| Compound | Case | Theory | Remark | ¹¹⁵In quadrupole coupling C_Q (eQV_zz/h) [MHz] | Asymmetry parameter η of the electric field gradient tensor |
|---|---|---|---|---|---|
| a-In-Ga-O (cation ratio In:Ga = 2:1) | In atom (neighbours O at 2.11, 2.13, 2.15, 2.24, 2.25 and 2.39 Å; nearest metal In at 3.35 Å; 3.11 Å from the defect) at interstitial H (charge +1; as a hydroxyl; nearest metals Ga at 2.4 Å, In at 2.6 Å, Ga at 2.9 Å, In at 2.9 Å and In at 3.1 Å) | DFT (r2SCAN) | such values missed their lab check, which had only other elements; a learned potential made the glass | 196 | 0.47 |